Simulation summary

Calculations on the first transition state in the aqueous cleavage of the Si-O bond of Si(OH)3-OSi(OH)3 (a cluster model of SiO2) by F⁻ (no further explicit waters, etchant at 1 mol/L, associative path; at this point: Si-F forms) with B3LYP-D4/C-PCM yield a silicon–oxygen separation along the bond to the leaving group of 1.650 Å, an absolute value of the imaginary frequency of 189 cm^-1, a length of the forming Si–F bond of 2.158 Å and an angle between the forming bond and the leaving-group bond of 86 °.
With B3LYP-D4/C-PCM, we obtain for the second intermediate in the aqueous cleavage of the Si-O bond of SiF3-OSi(OH)3 (a cluster model of SiO2) by water (helped by NH4⁺) (3 further explicit waters, etchant at 1 mol/L, associative path; at this point: adduct) a silicon–oxygen separation along the bond to the leaving group of 1.653 Å.
Calculations on the second transition state in the aqueous cleavage of the Si-O bond of Si(OH)3-OTi(OH)3 (a cluster model of a silicate of Ti) by H3PO4 (3 further explicit waters, etchant at 1 mol/L, associative path; at this point: H transfer) with B3LYP-D4/C-PCM yield a silicon–oxygen separation along the bond to the leaving group of 1.826 Å and an absolute value of the imaginary frequency of 688 cm^-1.
Calculations on the gas-phase reaction Si(CH3)3(OCH3) + HOSiH2OSiH2OH → Si(CH3)3(OSiH2OSiH2OH) + CH3OH (second reactant: a molecular model of a pair of neighbouring silanols; surface modeled: silica) with ωB97X-D3(BJ) yield an internuclear separation of the reacting Si–O bond in the first reactant of 1.66 Å, a Mayer bond order (MBO) of the reactive Si–O bond in the first reactant of 1.12, a Hirshfeld stockholder charge of the first reactant's silicon atom of 0.43 e, a d(H–O) of the reacting bond in the second reactant of 0.97 Å and a Mayer bond order of the second reactant's reacting hydrogen–oxygen bond of 0.93.